Crystal & Space group & System & Functional & Remark & Result \\
\hline
hydroxylated m-HfO$_2$($\bar{1}$11) with 2.3 terminal OH, 2.3 bridging OH and 2.3 H$_2$O per nm² & - & surface Hf atom (bonded to 6 O, and to Br of the adsorbate; 1.9 Å below the adsorbate-free surface's top heavy atom) beside reacted HBr (split into Br (on Hf) and H (on O)), coverage = 0.76/nm2 & PBEsol ΔSCF on r2SCAN+rVV10 geometries & its lab check passed, but had no case like this; other products may be lower; less sure for a transition metal in a compound & Hf 4f7/2 BE shift from the substrate signal 0.16 eV \\
amorphous In-Zn oxide (In:Zn = 2:1) & - & O atom (neighbours In at 2.10 Å (which has 5 O), In at 2.12 Å (4 O), Zn at 2.18 Å (4 O), In at 2.27 Å (5 O); 2.89 Å from the defect) at an O vacancy (charge 0; the missing O was bonded to 3 In and 1 Zn; nearest metals In at 1.2 Å, In at 2.2 Å, In at 2.4 Å, Zn at 2.6 Å and In at 3.6 Å), 1 eV broadening, energy scale calibrated to ZnO's measured peak & r2SCAN with half a core hole & such values missed their lab check; a learned potential made the glass; it may ionize in a larger cell & X-ray absorption onset E$_{onset}$ at the O K edge (0.25 Mb criterion) 531.21 eV; O K-edge XAS intensity-weighted average energy (IWAE, 528–548 eV) 537.96 eV; energy position of peak 1 of 4 in the O K-edge X-ray absorption near-edge structure 533.2 eV; O K-edge NEXAFS peak energy (2nd peak out of 4) 535.7 eV; E$_{peak}$ (O K-edge absorption, peak 3 of 4) 538.2 eV; energy of the 4th of 4 peaks in the oxygen K-edge X-ray absorption spectrum 545.8 eV \\
W & Im$\bar{3}$m & periodically ordered alloy containing 1 Pd_W per 16 W lattice sites, W$_{15}$Pd (Pm-3m), neutral cell, [100] uniaxial tension with lateral and shear stresses relaxed & DFT (r2SCAN) & not checked against measurements; earlier instabilities weren't tested & ideal tensile strength (ITS, first local maximum in true stress) 24.7 GPa; critical engineering strain ε$_c$ at peak tensile stress 15 %; relative change in theoretical tensile strength σ$_{th}$ vs. the pure host -23.7 % \\
reaction Ir(MeCp)(chd)* + O* → Ir(MeCp)* + cyclo[CH(O)CHCH2CH2CHCH]* on Ir(111) precovered with 5.0 O per nm² & - & 1.61 nm² cell, chd: 1,3-cyclohexadiene & harmonic transition-state theory on r2SCAN+rVV10//rev-vdW-DF2 & the same calculation in rev-vdW-DF2 missed its lab check on clean surfaces' barriers; the path may rise further; only an estimate, as no saddle converged; may be too fast, as any rise to the separated fragments isn't counted & log10 of the forward rate coefficient in s⁻¹ per surface site at 200 °C, for unit coverages of the reactants 0.8; log10 of the forward rate coefficient in s⁻¹ per surface site at 300 °C, for unit coverages of the reactants 3.0; log10 of the forward rate coefficient in s⁻¹ per surface site at 400 °C, for unit coverages of the reactants 4.5 \\
ZrSi$_2$ & Cmcm & interstitial oxygen atom ($\mathrm{O_{i}}$) & DFT (PBEsol) & not checked against measurements & defect formation energy relative to the lowest-energy O site at the Si-rich limit where a native defect becomes spontaneous 0.71 eV \\
a-In-Ga-O (cation ratio In:Ga = 1:5) & - & O atom (bonded to 1 In and 2 Ga; 3.92 Å from the defect) at interstitial H (charge -1; as a hydroxyl; nearest metals Ga at 2.6 Å, Ga at 2.6 Å, Ga at 2.7 Å, Ga at 2.8 Å and Ga at 3.0 Å) & DFT (r2SCAN) & such values missed their lab check; a learned potential made the glass; metals trap two of the electrons, and in HSE06 such forms are almost never as stable as charge +1; includes a lasting rearrangement of the glass & ¹⁷O quadrupolar coupling constant C_Q 4.87 MHz; quadrupole asymmetry parameter η 0.19 \\
gaseous Fe(CO)4(N2) & - & name: tetracarbonyl(dinitrogen)iron & ωB97M-V without VV10//ωB97X-D3(BJ) & - & permanent electric dipole moment 1.14 D \\
Si & - & sulfur–nickel complex ($\mathrm{S_{Si}}$–$\mathrm{Ni_{i}}$), q = +2, point group C1 & PBEsol at r2SCAN's lattice & - & S–Ni bond length at the defect (64-site supercell, single k-point) 2.158 angstrom \\
ZnO & - & substitutional iridium on the zinc site (IrZn), total spin moment of 0 μB in the +3 charge state and 1 μB in the +2 charge state & HSE06 + one-dimensional multiphonon theory & the repulsion is overstated; such values missed their lab check badly, and real capture can be far faster & σ$_p$(T = 300 K) for direct multiphonon capture of a hole at a defect of charge +2 2e-20 cm²; σ$_p$(T = 150 K) for direct multiphonon capture of a hole at a defect of charge +2 4.1e-22 cm²; σ$_p$(T = 450 K) for direct multiphonon capture of a hole at a defect of charge +2 1.2e-19 cm²; hole capture coefficient C$_p$ at room temperature by direct multiphonon capture, initial charge state +2 1.8e-13 cm³/s; local Arrhenius activation energy of the cross-section for capturing a hole at charge +2, near 300 K 0.13 eV \\
AlN & - & zirconium–vacancy complex (ZrAl–VN), charge 0, spin 1, about Cs symmetry, nucleus: N with 4 Al at 1.88 to 1.92 Å, 3.64 Å from the atom with the most spin, mean of 2 alike & r2SCAN on HSE06 geometries & in a test radical the isotropic part was over 25% off the all-electron value & isotropic hyperfine parameter A$_{iso}$ of ¹⁴N 9.30 MHz; ¹⁴N anisotropic hyperfine constant b (A∥ = a + 2b) 1.16 MHz \\
aqueous GaCl$_2$(H$_2$O)-NHGa(OH)$_2$(H$_2$O) + HF + H$_3$O⁺ reaction (Ga–N cleavage, GaN cluster model) & - & reactants plus 3 explicit H2O, preformed etchant complex conc. 1 M, incoming group attaches to the metal first & ωB97M-V/SMD//B3LYP-D4 & this method missed its lab check; the metal has fewer neighbors than in many solids, so may react far more easily than its film; the metal may hold too few waters; ωB97M-V's barriers on metals are below measured ones; forms with a further bridge, which can be much lower, were left out & overall free-energy barrier ΔG‡ (25 °C, largest climb from the reactants or any earlier minimum) 63.7 kJ/mol; per-bond log10 TST rate (rate in s⁻¹) for 1 M preassociated etchant at T = 25 °C 1.6 \\
monoclinic ZrO2 & P21/c & Pd on Zr's site, net spin 1 μB at charge -1 and 0 μB at charge -2, in a metastable form at charge -1 & HISS & the carrier changes its orbital on the way; the host also self-traps holes; from an extrapolated curve; such barriers missed their lab check, and real ones can be far lower & ΔE$_b$ for hole capture, q = -2 (classical, from potential energy curves along the configuration coordinate) 0.41 eV \\